{"compound": "TiSnO4", "space_group": "P-421m", "system": "temperature: 300, grain: 20", "method": "r²SCAN", "lattice thermal conductivity in its best direction at 300 K by the Boltzmann equation in r2SCAN [W/(m K)]": 7.89, "mean lattice thermal conductivity with one isotope of each element at 300 K by the Boltzmann equation in r2SCAN [W/(m K)]": 7.77, "share of the heat-carrying phonons' scattering that is by four-phonon collisions at 300 K by the Boltzmann equation in r2SCAN [%]": 12.2, "free path beyond which half of the heat is carried at 300 K by the Boltzmann equation in r2SCAN [nm]": 19.9, "lattice thermal conductivity along a at 300 K by the Boltzmann equation in r2SCAN [W/(m K)]": 7.89, "lattice thermal conductivity along b at 300 K by the Boltzmann equation in r2SCAN [W/(m K)]": 7.89}
{"compound": "ordered MoSe₀.₅S₁.₅", "space_group": "P3m1", "method": "r2SCAN+rVV10", "lattice thermal conductivity in its best direction at 300 K by the Boltzmann equation in r2SCAN [W/(m K)]": 82.01}
{"compound": "fluorite-type barium fluoride", "method": "r²SCAN", "lattice thermal conductivity in its best direction at 300 K by the Boltzmann equation in r2SCAN [W/(m K)]": 7.97}
{"compound": "scheelite-type hafnium germanate", "method": "r²SCAN", "lattice thermal conductivity in its best direction at 300 K by the Boltzmann equation in r2SCAN [W/(m K)]": 13.83, "share of the lattice thermal conductivity in r2SCAN at 300 K that is left in grains of 50 nm [%]": 50.2}